Simulation summary

| formula | space group | case | method | remark | result | expt. |
|---|---|---|---|---|---|---|
| Ag2InSn | P-6m2 | -0.75% uniaxial strain along [0001] | DFT-PBE | - | lattice constant a 3.330 Å; lattice constant c 9.229 Å; density 8.419 g/cm³; mean distance to the nearest neighbour 2.982 Å; shortest distance from Ag to its first shell of neighbours 2.961 Å; longest distance from Ag to its first shell of neighbours 3.330 Å | - |
| WSeTe | Pnma | - | DFT-PBE | doubtful: it includes the strain energy of another functional's geometry | formation energy -0.30 eV per atom | - |
| Ge2WCrTe6 | - | 2D form, biaxially strained in plane by +2.4% | DFT-PBEsol | doubtful | net magnetic moment 0.52 μB per atom | - |
| Ti5Mo2C3N4 | Cm | (001) plane strained biaxially by -1.5% | MACE-MPA-0 (machine-learned potential) | - | volume 9.7 Å³ per atom | - |
| Rb2VI6O18 | P-1 | - | PBE+U | - | volume 17.1 Å³ per atom | - |
| ordered Ni2Ge0.25Si0.75 | Pm | uniaxial [001] strain of -1.2% | DFT-PBE | - | calculated band gap 0.00 eV | - |
| Cu4BN2Cl | P4/mmm | - | DFT-PBEsol | - | density 5.775 g/cm³; mean distance to the nearest neighbour 1.863 Å; lattice constant a 3.923 Å; lattice constant c 6.136 Å; mean distance from the Cu site to its 2 nearest neighbours 2.010 Å | - |
| NiPd | R-3m | - | DFT (LDA) | - | density of states within about 0.2 eV of the Fermi level 1.701 states/eV per atom; mean Fermi velocity 2.541 10⁵ m/s; spin polarisation near the Fermi level -61.76 %; largest spin moment on one atom 0.762 μB | - |
| phenacite-type germanium nitride | - | +1.5% biaxial strain in (0001), no Poisson relaxation | DFT-PBEsol | - | calculated smallest direct gap 1.599 eV | - |
| CaAgGaSb2 | P3m1 | (10-10) plane strained biaxially by +1% | DFT-PBEsol | - | density of states within about 0.2 eV of the Fermi level 0.285 states/eV per atom; energy relative to the unstrained cell 0.652 meV/atom; mean in-plane stress, positive in tension 0.495 GPa | - |
| Ga3P2N | - | 2D form | RPBE | - | electron affinity 4.09 eV | - |
| antiperovskite Cu3PdN | - | (110) plane strained biaxially by +1.5% | DFT-PBE | - | volume 11.9 Å³ per atom | - |
| Heusler LiAg2Sn | Fm-3m | - | DFT-PBEsol | - | formation energy -0.26 eV per atom | - |
| rock-salt silver fluoride | Fm-3m | - | PBE+SOC | doubtful | density of states within about 0.2 eV of the Fermi level 0.184 states/eV per atom | - |
| Mg5ZnO6 | P31m | - | DFT (r2SCAN) | - | mean electron effective mass 0.35 electron masses | - |
| InB3Sb4 | Pmm2 | - | PET-OMAD-S (machine-learned potential) | - | volume 21.1 Å³ per atom | - |
| NbSn2O6 | P-3m1 | same cell size and shape as NbTi2O6 | DFT (r2SCAN) | - | density of states within about 0.2 eV of the Fermi level 0.413 states/eV per atom | - |
| cadmium fluoride | - | 2D form, biaxially strained in plane by +2% | DFT (LDA) | - | mean electron effective mass 0.53 electron masses | - |
| ordered InP0.25As0.75 | P-43m | uniaxial [111] strain of +0.8% | GFN1-xTB (tight binding) | without LO-TO splitting | highest zone-center phonon frequency 319 cm⁻¹ | - |
| InGa2Al3N6 | Pm | - | DFT-PBEsol | - | formation energy -0.88 eV per atom | - |
| gallium arsenide | - | - | r²SCAN+SOC | - | calculated band gap 0.85 eV | band gap = 1.43 eV (bulk) |
| Mg4SeTe3 | R3m | - | PET-MAD-S 1.6+D3(BJ) (machine-learned potential) | - | volume 31.2 Å³ per atom | - |
| LiCaGaAs2 | P3m1 | - | DFT-PBE | doubtful | elastic constant C44 29.81 GPa; Poisson's ratio (Hill average) 0.230; longitudinal speed of sound in a polycrystal 4.515 km/s; transverse speed of sound in a polycrystal 2.674 km/s; elastic Debye temperature 314.6 K | - |
| Sn6SeTe5 | P2/m | - | DFT (r2SCAN) | - | formation energy -0.28 eV per atom | - |